Compound	Space group	Functional	Result
Ni2Al2O5	P-1	r²SCAN+U	crystal density 4.93 g/cm^3
TlInO3	R-3	r²SCAN	shear modulus G 48 GPa; elastic modulus 131 GPa